Within r2SCAN+rVV10, a film of Pmmn Cu3Al(001) on P6_3/mmc Ru(10-11) is found to have a work of separation of 4.31 J/m², a shortest distance across of 2.45 Å and a contact potential of -0.702 eV.

Hg0.5625Zn0.3125Cd0.125S0.125Se0.875/Hg0.1875Cd0.8125S on InP(110) was studied in HSE06+SOC, where its electron barrier from the first layer into the second equals 0.359 eV, its hole barrier from the first layer into the second equals 0.720 eV, its theoretical first layer's gap equals 0.645 eV and its theoretical second layer's gap equals 1.72 eV.

Within r2SCAN+rVV10, Ta(110) on baddeleyite-type HfO2(001) is found to have a spacing of 1.43 Å.

R-3m GaGeTe(0001) with a P6_3/mmc WS2(0001) overlayer was studied in r2SCAN+rVV10 with HSE06 band edges, where its valence offset (film less substrate) equals -0.590 eV and its conduction offset (film less substrate) equals 0.110 eV.

Pm-3m HfRu(111) on R-3m Bi2Te3(0001) was studied in r2SCAN+rVV10, where its shortest distance across equals 2.80 Å and its interface dipole equals -0.202 eV.

Ba6S8Zr (Fm-3m, No. 225) was studied in r2SCAN, where its bulk modulus equals 43 GPa.

a film of Fm-3m Au(100) on P2_12_12_1 KAs(001) was studied in r2SCAN+rVV10 (remark: this method failed a lab check: work of separation), where its work of separation equals 0.832 J/m².

Within r2SCAN+rVV10 with HSE06 band edges, F-43m NiMnSb(111) on P63/mmc BN(0001) (remark: this method failed a lab check: a barrier's change between two metals on one substrate) is found to have an electron barrier of 1.42 eV and a hole barrier of 4.09 eV.

P6_3/mmc WSe2(0001) with an I-42m Cu2HgSiTe4(110) overlayer was studied in r2SCAN+rVV10 with HSE06 band edges, where its valence offset (film less substrate) equals 0.492 eV and its conduction offset (film less substrate) equals -0.230 eV.

Within r2SCAN+rVV10, a film of P6_3/mmc Be(0001) on P-4m2 InGaP2(100) [zincblende (110)] (remark: this method failed a lab check: work of separation) is found to have a work of separation of 1.38 J/m².

Fm-3m Ag(110) on C2/c GdNbO4(010) was studied in r2SCAN+rVV10, where its shortest distance across equals 2.34 Å and its interface dipole equals 0.402 eV.

Cu3Ga (P6_3/mmc, No. 194) was studied in r2SCAN, where its volume equals 12.1 Å³ per atom.

Within r2SCAN+rVV10, a bilayer with ScOBr on top of Bi2Se3 is found to have a binding energy of 10.5 meV/Å², a spacing of 3.45 Å and an interface dipole of -0.0693 eV.

Within a dielectric-dependent hybrid+SOC, β-AlGaO3/β-Ga2O3 on β-Ga2O3(001) (remark: this method failed a lab check: barrier for holes) is found to have a hole barrier from the first layer into the second of -0.140 eV.

Within r2SCAN+rVV10, a film of Fm-3m Al(100) on I4/mmm MoSi2(001) is found to have a work of separation of 2.46 J/m², a shortest distance across of 2.43 Å and a contact potential of -0.279 eV.

Within r2SCAN+rVV10 with HSE06 band edges, P4_2/mnm SnO2(110) with a Cmc2_1 Sr2Nb2O7(010) overlayer, lattice match 2 is found to have a valence offset (film less substrate) of 0.630 eV and a conduction offset (film less substrate) of 1.83 eV.

Within HSE06, ordered ZnSe0.75S0.25 (R3m, No. 160) is found to have a theoretical band gap of 2.48 eV.

Within r2SCAN+rVV10, a film of Pm-3m TbZn(110) on P2_13 CoSi(110) is found to have a work of separation of 3.02 J/m², a shortest distance across of 2.43 Å and a contact potential of -1.45 eV.

Fm-3m Cu(110) on Pnma GaO2H(100) was studied in r2SCAN+rVV10, where its shortest distance across equals 2.13 Å and its interface dipole equals 0.653 eV.

Within r2SCAN+rVV10, I-42d CuAlS2(110) on Pm-3m SrZrO3(110) is found to have a work of separation of 1.42 J/m², a shortest distance across of 1.73 Å and an interface dipole of 1.07 eV.

Within r2SCAN+rVV10 with HSE06 band edges, CuPd(110) on BaO-terminated BaZrO3(001) is found to have an electron barrier of 2.13 eV.

Within r2SCAN+rVV10, a film of I4_1/a SrMoO4(101) on P-62m SrAs(10-10) is found to have a work of separation of 0.703 J/m², a shortest distance across of 2.59 Å and an interface dipole of -1.05 eV.

a MoN(10-13) slab (P6_3/mmc, No. 194) was studied in r2SCAN, where its surface energy equals 2.21 J/m².

Within r2SCAN+rVV10, a film of R-3c AlF3(01-12) on Cmc2_1 Si2N2O(110) is found to have a work of separation of 1.44 J/m², a shortest distance across of 1.74 Å and an interface dipole of 1.75 eV.